Computed values

- 1T-palladium diselenide (space group #164), freestanding sheet, 4 layers thick: BEEF-vdW density of states within about 0.2 eV of the Fermi level 0.409 states/eV per atom
- Ni₂CuIn₂, thin (11-20)-oriented layer, thickness ≈ 8 Å, indices referred to the ordered cell, Sn substituted for the outermost In: BLYP density of states within about 0.2 eV of the Fermi level 0.661 states/eV per atom
- SrRuIrSi2 (space group I-4m2), (100) surface, 12.5 Å film: r2SCAN meta-GGA density of states within about 0.2 eV of the Fermi level 0.464 states/eV per atom
- Nb5Te4 (space group I4/m), (101) surface, 10.3 Å film: r2SCAN meta-GGA density of states within about 0.2 eV of the Fermi level 0.501 states/eV per atom
- Y₃AlSe₂ (001) (space group #71), film thickness 12.7 Å: HSE12s density of states within about 0.2 eV of the Fermi level 0.152 states/eV per atom
- Y₅ZrSb₆ (010) (space group #12), film thickness 6.4 Å: DFT (PBEsol) density of states within about 0.2 eV of the Fermi level 0.640 states/eV per atom
- NbPd (space group #12): DFT-LDA density of states within about 0.2 eV of the Fermi level 0.806 states/eV per atom, mean Fermi velocity 3.982 10⁵ m/s
- CrMnIrSi (110) (space group #216), film thickness 4.1 Å: r2SCAN meta-GGA density of states within about 0.2 eV of the Fermi level 0.494 states/eV per atom, spin polarisation near the Fermi level 28.49 %, largest spin moment on one atom 4.140 μB
- AuAg4Zn4 (space group I4/mmm): AM05 density of states within about 0.2 eV of the Fermi level 0.271 states/eV per atom
- RhPt5, (100) film, about 10 Å thick, with Ir for the outermost Pt: optB88-vdW density of states within about 0.2 eV of the Fermi level 1.691 states/eV per atom
- YCuP, (11-20) film, about 8 Å thick (on the ordered crystal's own axes): TASK density of states within about 0.2 eV of the Fermi level 0.557 states/eV per atom
- Hf2Zn2Ga (space group Cmmm), (110) surface, 8.0 Å film: r2SCAN+rVV10 density of states within about 0.2 eV of the Fermi level 0.802 states/eV per atom